First-principles data

MACE-MPA-0 (machine-learned potential) gives Ni4AgZn5 (P4/mmm) a Hill-averaged shear modulus G_H of 32.75 GPa, a VRH Young's modulus of 90.06 GPa, an elastic constant C11 of 168.0 GPa, an elastic constant C12 of 80.28 GPa, an elastic constant C13 of 117.2 GPa and an elastic constant C33 of 120.1 GPa. PBE predicts that the (001) surface plane of NbPS (Immm) (d_slab = 6.0 Å) has a density of states within about 0.2 eV of the Fermi energy of 0.482 states/eV per atom. PBE predicts that C15 LuNi2 has a cell length a of 7.091 Å. As measured, LuNi2 (Fd-3m) has a = 7.085 Å (C15 Cu2Mg type). r2SCAN+rVV10 predicts that a neutral vacancy on the Cr sublattice (V_Cr) in chromite (FeCr2O4) (28-atom cell, μ_i = μ_i(pure element)) (remark: doubtful: it includes the strain energy of another functional's geometry) has a formation energy of 1.8 eV. PBE predicts that cubic perovskite barium tin oxide has a calculated widest band gap in the vicinity of the Fermi level of 0.823 eV and a calculated HOMO-LUMO gap of 0.823 eV. In the lab, BaSnO3 (Pm-3m) shows a band gap of 2.99 eV (cubic perovskite, single crystal, 298 K, indirect, melt-grown, undoped, optical absorption). PBEsol gives the (001) surface plane of MgNiTe4 (P21/c) (d_slab = 10.0 Å) an average nearest-neighbour interatomic distance of 2.595 Å, an extent of the slab's atomic coordinates along the surface normal of 8.554 Å and a minimum nearest-neighbour distance of 2.528 Å. PBE predicts that a sheet of ReSTe (P63mc) (2-layer stack) (remark: doubtful) has an E_vac − E_F of 2.9 eV. PBEsol predicts that the (110) surface plane of rock-salt sodium bromide (d_slab = 10.5 Å) has an average nearest-neighbour interatomic distance of 2.893 Å, an extent of the slab's atomic coordinates along the surface normal of 8.432 Å and a minimum nearest-neighbour distance of 2.841 Å.